{"formula": "NaAg2Fe5S9 (sodium silver iron sulfide)", "sg": "P2_1, #4", "xc": "hybrid DFT (HSE06)", "calculated minimum direct band gap [eV]": 1.63}
{"formula": "AgSbTeO6(010) surface", "sg": "Imma, #74", "xc": "DFT (r2SCAN)", "remark": "may be polar", "surface energy [J m-2]": 1.13}
{"formula": "Ca2RuIn", "sg": "P4/mmm", "xc": "DFT (r2SCAN)", "net magnetic moment μ [μB/atom]": 0.00}
{"formula": "Sr2Cu3Co2N3 (strontium copper cobalt nitride)", "sg": "Pc, #7", "xc": "DFT (r2SCAN)", "largest atomic magnetic moment [μ_B]": 1.68, "net magnetization [T]": 0.01, "modulus of the electron spin polarization P(E_F) [%]": 19, "energy gain of the FM state over the most stable alternative spin configuration [meV per magnetic atom]": -105}
{"formula": "NiN2O2F4", "sg": "Pnnm, #58", "xc": "r2SCAN+rVV10", "heat of formation [eV per atom]": -1.10}
{"formula": "Hg3Ge4 (mercury germanide)", "sg": "P-3m1, #164", "xc": "r2SCAN+rVV10", "volume [Å³ per atom]": 24.6}
{"formula": "Sr6TiRu3VO18", "sg": "R3, #146", "xc": "DFT (r2SCAN)", "volume [Å³ per atom]": 12.3}
{"formula": "Ga5C4 (gallium carbide)", "sg": "P6_3/mmc, #194", "xc": "DFT (r2SCAN)", "ρ_calc [g/cc]": 5.91, "ΔE vs. competing phases [meV/atom]": 526, "E_coh [eV per atom]": 4.44, "density of states at the Fermi level [per eV per atom]": 0.21}